Simulation summary

B2GP-PLYP-D3(BJ)//ωB97X-D3(BJ) run on gas-phase dissociative ionization e⁻ + WF5(OEt) → WF4(OEt)⁺ + F + 2 e⁻ (remark: not checked against measurements) finished: thermodynamic threshold (T = 0 K) = 12.65 eV
B2GP-PLYP-D3(BJ)//ωB97X-D3(BJ) run on NI2⁺ formation from gas-phase NI3 (e⁻ + NI3 → NI2⁺ + I + 2e⁻) (remark: not checked against measurements; a ground state's spin is unsure) finished: thermodynamic threshold (T = 0 K) = 9.95 eV
B2GP-PLYP-D3(BJ)//ωB97X-D3(BJ) run on gas-phase ion-pair formation e⁻ + MoOCl(OMe) → MoO(OMe)⁺ + Cl⁻ + e⁻ (remark: not checked against measurements) finished: thermodynamic threshold (T = 0 K) = 8.41 eV
ωB97M-V//ωB97X-D3(BJ) run on gas-phase dissociative electron attachment e⁻ + MoO2Cl(OMe) → MoOCl(OMe)⁻ + O (remark: not checked against measurements; unsure, as CCSD(T) disagrees) finished: thermodynamic threshold (T = 0 K) = 4.44 eV
ωB97M-V//ωB97X-D3(BJ) run on gas-phase dissociative electron attachment e⁻ + ZnMe(OSiH3) → Zn(OSiH3)⁻ + CH3 (remark: not checked against measurements) finished: thermodynamic threshold (T = 0 K) = 1.19 eV
r2SCAN-D4//ωB97X-D3(BJ) run on the gas-phase dissociative ionization e⁻ + W(CO)5(OH2) → W(CO)5 + H2O⁺ + 2 e⁻ (remark: not checked against measurements) finished: thermodynamic threshold (T = 0 K) = 13.32 eV
r2SCAN-D4//ωB97X-D3(BJ) run on the gas-phase dissociative electron attachment e⁻ + Pd(allyl)(NH2) → Pd(allyl) + NH2⁻ (remark: not checked against measurements) finished: thermodynamic threshold (T = 0 K) = 2.51 eV
CCSD(T)//ωB97X-D3(BJ) run on AlH2⁺ + H2O + 2e⁻ channel in electron ionization of gas-phase AlH2(OH2) (remark: not checked against measurements) finished: thermodynamic threshold (T = 0 K) = 7.72 eV
ωB97M-V//ωB97X-D3(BJ) run on FeCl(CO)2⁺ + CO + 2e⁻ channel in electron ionization of gas-phase FeCl(CO)3 (remark: not checked against measurements; far from the other functionals; a ground state's spin is unsure) finished: thermodynamic threshold (T = 0 K) = 8.20 eV
PBE0-D3(BJ)//ωB97X-D3(BJ) run on reaction Mn(O2CH)(g) + e⁻ → Mn⁺(g) + O2CH⁻(g) + e⁻ (remark: not checked against measurements) finished: thermodynamic threshold (T = 0 K) = 7.65 eV
B2GP-PLYP-D3(BJ)//ωB97X-D3(BJ) run on the gas-phase dissociative ionization e⁻ + ReOF3 → ReF3⁺ + O + 2 e⁻ (remark: not checked against measurements) finished: thermodynamic threshold (T = 0 K) = 15.29 eV
B2GP-PLYP-D3(BJ)//ωB97X-D3(BJ) run on gas-phase ion-pair formation e⁻ + Me2S → SMe⁻ + CH3⁺ + e⁻, parent molecule: dimethyl sulfide (remark: not checked against measurements) finished: thermodynamic threshold (T = 0 K) = 11.04 eV
ωB97M-V//ωB97X-D3(BJ) run on the gas-phase dissociative electron attachment e⁻ + ZnMe(OPh) → ZnMe + OPh⁻ (remark: not checked against measurements) finished: thermodynamic threshold (T = 0 K) = 0.97 eV
PBE0-D3(BJ)//ωB97X-D3(BJ) run on gas-phase dissociative ionization e⁻ + IrCp(OH2) → IrCp + H2O⁺ + 2 e⁻ (remark: not checked against measurements; a ground state's spin is unsure) finished: thermodynamic threshold (T = 0 K) = 13.28 eV
ωB97M-V//ωB97X-D3(BJ) run on gas-phase dissociative ionization e⁻ + CoCl2(SMe2) → CoCl(SMe2)⁺ + Cl + 2 e⁻ (remark: not checked against measurements) finished: thermodynamic threshold (T = 0 K) = 10.94 eV
r2SCAN-D4//ωB97X-D3(BJ) run on the gas-phase dissociative electron attachment e⁻ + Ir(OMe)2 → Ir(OMe) + OCH3⁻ (remark: not checked against measurements; a ground state's spin is unsure) finished: thermodynamic threshold (T = 0 K) = 2.22 eV
ωB97M-V//ωB97X-D3(BJ) run on CHF2⁺ formation from gas-phase CHF3 (e⁻ + CHF3 → CHF2⁺ + F + 2e⁻) finished: thermodynamic threshold (T = 0 K) = 14.04 eV
PBE0-D3(BJ)//ωB97X-D3(BJ) run on BCl3⁺ + H2O + 2e⁻ channel in electron ionization of gas-phase BCl3(OH2) (remark: not checked against measurements) finished: thermodynamic threshold (T = 0 K) = 11.46 eV
B2GP-PLYP-D3(BJ)//ωB97X-D3(BJ) run on CoClBr⁺ formation from gas-phase CoClBr2 (e⁻ + CoClBr2 → CoClBr⁺ + Br + 2e⁻) (remark: not checked against measurements) finished: thermodynamic threshold (T = 0 K) = 11.94 eV
r2SCAN-D4//ωB97X-D3(BJ) run on the gas-phase dissociative electron attachment e⁻ + AlH2(nBu) → AlH2 + nBu⁻ (remark: not checked against measurements) finished: thermodynamic threshold (T = 0 K) = 3.22 eV
PBE0-D3(BJ)//ωB97X-D3(BJ) run on dissociative ionization of gaseous SnF4(CO) into SnF3(CO) + F⁺ + 2 e⁻ by electron impact (remark: not checked against measurements) finished: thermodynamic threshold (T = 0 K) = 21.93 eV
B2GP-PLYP-D3(BJ)//ωB97X-D3(BJ) run on gas-phase ion-pair formation e⁻ + Si(nPr)Cl2 → Si(nPr)Cl⁺ + Cl⁻ + e⁻ (remark: not checked against measurements) finished: thermodynamic threshold (T = 0 K) = 8.01 eV
r2SCAN-D4//ωB97X-D3(BJ) run on formation of the TaF2(OH)⁺/F⁻ ion pair in electron collisions with free TaF3(OH) molecules (remark: not checked against measurements) finished: thermodynamic threshold (T = 0 K) = 10.02 eV
CCSD(T)//ωB97X-D3(BJ) run on dissociative electron capture by gaseous ZrBr3 to give ZrBr2 + Br⁻ (remark: not checked against measurements) finished: thermodynamic threshold (T = 0 K) = 1.31 eV